With r²SCAN, we obtain for H interstitial in amorphous In-Nb-O (In:Nb = 5:1) (charge state q = -1, hydroxyl with r(O–In) = 2.16, 2.25, 2.28 Å and r(H···O) = 1.82 Å to the next O) (remark: a learned potential made the glass; this method's wavenumbers just missed their lab check) a ν_O-H (harmonic) of 3358 cm^-1, a d(O–H) of 0.985 angstrom and a Bader atomic charge of H of 0.62 e.